First-principles data

monoclinic LaCuAl3 (space group C2/m) by r2SCAN meta-GGA → V/N 19.7 Å3/atom
rhombohedral Co3CuGa4 (space group R3) by r2SCAN+rVV10 → V/N 12.3 Å3/atom
monoclinic V2Mo3O12 (space group C2/c) by r2SCAN+U → V/N 17.3 Å3/atom
rhombohedral Co5Ga3As2 (space group R-3m), spin polarization neglected by r2SCAN+rVV10 → V/N 11.8 Å3/atom